DFT results

According to rev-vdW-DF2, Ca3SnBr8 (space group P3m1) has a mean electron mass of 0.50 m_e. At the DFT (PBE) level, Ba2SrTi3O9 (space group Amm2) (-1.5% isotropic strain within the (001) plane) shows a mean electron mass of 0.60 m_e. At the DFT-LDA level, ZrSnCl6 (space group P-31m) shows a mean electron mass of 2.14 m_e. At the DFT (PBE) level, InAl3P2As2 (space group R3m) (-1.5% isotropic strain within the (0001) plane) shows a mean electron mass of 0.34 m_e. According to MS2, Pb3Zr2SnO9 (space group P4/mmm) (pressure: 4 GPa) (remark: doubtful) has a mean electron mass of 0.27 m_e. According to DFT (PBEsol), CaSc2ZrO6 (space group P2_1/c) (remark: doubtful) has a mean electron mass of 1.39 m_e. At the GFN1-xTB (tight binding) level, GeSi11 (space group C2) (+2.25% shear deformation between [100] and [010]) shows a mean electron mass of 0.36 m_e. According to DFT (PBEsol), La4Hf3O12 (space group R-3) has a mean electron mass of 1.45 m_e. According to mBJ, Mg4CuGaO6 (space group P2/m) (pressure: 2 GPa) has a mean electron mass of 0.53 m_e. According to DFT (PBE), Cs2SnCdI6 (space group P4/m) (under biaxial strain of +1.5% in the (100) plane, other dimensions fixed) (remark: doubtful) has a mean electron mass of 0.35 m_e. According to WC, CsMgF3 (cesium magnesium fluoride) (space group Pm-3m) has a mean electron mass of 0.43 m_e. According to DFT-LDA, SrAlGeH (space group P3m1) has a mean electron mass of 0.22 m_e. At the DFT (PBEsol) level, BaPbZr2O6 (space group I4mm) (+1.6% biaxial strain in the (001) plane) shows a mean electron mass of 0.58 m_e. At the rev-vdW-DF2 level, schuetteite (Hg3SO6) (space group P3_121) (+1.2% isotropic strain within the (0001) plane) shows a mean electron mass of 0.34 m_e. According to r2SCAN meta-GGA, TaVMoO8 (space group Cm) (+1% [001] uniaxial strain) has a mean electron mass of 1.27 m_e. At the DFT-LDA level, an isolated sheet of SnSb2Te4 shows a mean electron mass of 0.09 m_e. According to r2SCAN+rVV10, InB2N3 (space group Fmm2) (at the lattice parameters of GaB2N3) has a mean electron mass of 0.40 m_e. According to DFT (PBEsol), an isolated sheet of ordered W0.5Mo0.5S2 (remark: doubtful) has a mean electron mass of 0.42 m_e. At the optB86b-vdW level, LaYScBiO6 (space group Pm) shows a mean electron mass of 1.02 m_e. According to PW91, ordered LiCl0.8Br0.2 (space group I4/mmm) (pressure: 4 GPa) (remark: doubtful) has a mean electron mass of 0.46 m_e. At the SCAN level, Ta3VO10 (space group Pm) (remark: doubtful) shows a mean electron mass of 2.69 m_e. At the DFT (PBE) level, YTaO4 (space group Cmmm) (remark: doubtful) shows a mean electron mass of 0.89 m_e. According to DFT (PBE), MnHfO3 (space group R3c) (under biaxial strain of +1.5% in the (0001) plane, other dimensions fixed) has a mean electron mass of 0.82 m_e. At the DFT-LDA level, Ruddlesden-Popper Sr2ZrO4 (space group I4/mmm) (uniaxially strained by -2.4% along [001], zero transverse strain) (remark: doubtful) shows a mean electron mass of 0.49 m_e. According to r2SCAN meta-GGA, ZnTlInO4 (space group R3m) has a mean electron mass of 0.12 m_e. At the DFT (PBEsol) level, Ti2SiGeO8 (space group Immm) (+1% isotropic strain within the (001) plane) shows a mean electron mass of 0.63 m_e. According to GLLB-SC, Li6TeO6 (lithium orthotellurate) (space group R-3) (+1.2% isotropic strain within the (0001) plane) has a mean electron mass of 0.90 m_e. At the r2SCAN meta-GGA level, Zn4GeSiO8 (space group I-4) (uniaxially strained by +2% along [110], zero transverse strain) shows a mean electron mass of 0.31 m_e. At the DFT (PBE) level, Pb2HfTiO6 (space group P4/mmm) (remark: doubtful) shows a mean electron mass of 0.76 m_e. At the r2SCAN meta-GGA level, diopside (CaMgSi2O6) (space group C2/c) (-2% biaxial strain in the (001) plane) shows a mean electron mass of 0.45 m_e. At the revPBE+D3(BJ) level, Ca4NSbBr2 (space group I-4m2) (pressure: 1 GPa) shows a mean electron mass of 0.41 m_e. At the GLLB-SC level, ordered Zr0.25Ti0.75O2 (space group P-4m2) (-3.6% isotropic strain within the (110) plane) shows a mean electron mass of 0.89 m_e.